Calculated properties

| Compound | Case | Method | Recoil atom displacement after 9.08 fs [angstrom] | Recoil atom displacement after 12.33 fs [angstrom] | Recoil atom displacement after 19.21 fs [angstrom] | Recoil atom displacement after 29.59 fs [angstrom] | Recoil atom displacement after 43.06 fs [angstrom] | Recoil atom displacement after 64.42 fs [angstrom] |
|---|---|---|---|---|---|---|---|---|
| tungsten disulfide (WS2) | primary knock-on tungsten atom, 2H polytype, bonded to 6 S, 150-atom supercell at 0 K, r2SCAN+rVV10 lattice, recoil along [-1 0.73 0.27 -0.02], 55° off a bond direction, passing 0.8 Å from the W atom 3.1 Å ahead, single trajectory at 51.4 eV recoil | r2SCAN molecular dynamics | 0.66 | 0.88 | 1.32 | 1.86 | 2.26 | 2.61 |